Simulation summary

Task: estimate the DFT-r2SCAN result for tungsten on the germanium site in In$_2$Ge$_2$O$_7$ (space group Fd$\bar{3}$m) (1-in-8 replacement).
Answer: a-axis length 9.818 Å, ⟨d⟩ from the doped site to its 6 NNs 1.958 Å and change in average atomic volume 2.492 %